Ga₂Zn₂MgBa (P-3m1), Li_Zn center, 1 of 18 replaced
functional: r2SCAN+SOC
density of electronic states g(E) within roughly 0.4 eV on either side of the Fermi level: 0.418 states/eV per atom

Bi₃Ga₂In (P2/m)
functional: HSE06
density of electronic states g(E) within roughly 0.4 eV on either side of the Fermi level: 0.420 states/eV per atom

BiSc₄Te₂Se (P2/m), I_Se center, 1 of 4 replaced
functional: LDA
density of electronic states g(E) within roughly 0.4 eV on either side of the Fermi level: 0.602 states/eV per atom

Bi₂La₃Te (P-3m1)
functional: r2SCAN
density of electronic states g(E) within roughly 0.4 eV on either side of the Fermi level: 0.401 states/eV per atom